{"compound": "Ba2Cu3O6", "space_group": "Fmmm", "method": "DFT-r2SCAN", "volume [Å³ per atom]": 15}